Simulation summary

Calculations on C3SiTiW(11-20) surface (space group #156) (9.5 Å thick film) with r2SCAN+SOC (remark: doubtful: it includes the strain energy of another functional's geometry) yield a surface formation energy of 2.0 J/m^2.

With r2SCAN+SOC, we obtain for the (010) surface of IrIn (space group C2/m) (8.9 Å film) (remark: doubtful: it includes the strain energy of another functional's geometry) a surface formation energy of 1.3 J/m^2.

With r2SCAN+D4+SOC, we obtain for As2BeK2Rb2(11-20) surface (space group #166) (5.7 Å thick film) (remark: doubtful: it includes the strain energy of another functional's geometry) a surface formation energy of 0.3 J/m^2.

With DFT (r2SCAN), we obtain for Fe8Ga(110) surface (space group #139) (6.0 Å thick film) a surface formation energy of 2.7 J/m^2.

Calculations on Ni2PtSi4(11-20) surface (space group #166) (3.7 Å thick film) with SCAN+rVV10 (remark: doubtful: it includes the strain energy of another functional's geometry) yield a surface formation energy of 1.8 J/m^2.

With hybrid DFT (HSE06), we obtain for HgSSeZn(010) surface (space group #6) (18.1 Å thick film) a surface formation energy of 0.2 J/m^2.

Calculations on AsHgP(11-20) surface (space group #160) (10.2 Å thick film) with DFT-PBEsol yield a surface formation energy of 0.5 J/m^2.

With optPBE-vdW, we obtain for As4SiSnZn2(100) surface (space group #121) (14.2 Å thick film) (remark: doubtful: it includes the strain energy of another functional's geometry) a surface formation energy of 0.8 J/m^2.

Calculations on the (110) surface of Au2AgZn (space group P4/mmm) (6.3 Å film) with r2SCAN+SOC yield a surface formation energy of 1.0 J/m^2.

Calculations on Au3Hf2(110) surface (space group #139) (7.3 Å thick film) with DFT-PBEsol yield a surface formation energy of 1.5 J/m^2.

With hybrid DFT (HSE06), we obtain for BaCoO5Ta(110) surface (space group #15) (10.6 Å thick film) a surface formation energy of 0.6 J/m^2.

Calculations on Ag2GeSTe2(100) surface (space group #36) (13.0 Å thick film) with DFT (LDA) (remark: doubtful: it includes the strain energy of another functional's geometry) yield a surface formation energy of 0.2 J/m^2.

Calculations on C4Hf2SiTi(11-20) surface (space group #156) (8.5 Å thick film) with DFT (r2SCAN) yield a surface formation energy of 1.7 J/m^2.

Calculations on PtSeTe(010) surface (space group #11) (5.9 Å thick film) with hybrid DFT (HSE06) (remark: doubtful: it includes the strain energy of another functional's geometry) yield a surface formation energy of 0.8 J/m^2.

Calculations on the (010) surface of Ni2Si (space group Pmmn) (9.4 Å film) with hybrid DFT (HSE06) (remark: doubtful: it includes the strain energy of another functional's geometry) yield a surface formation energy of 2.1 J/m^2.

Calculations on the (100) surface of IrCuZnGa (space group I-4m2) (9.5 Å film) with TM (remark: doubtful: it includes the strain energy of another functional's geometry) yield a surface formation energy of 2.0 J/m^2.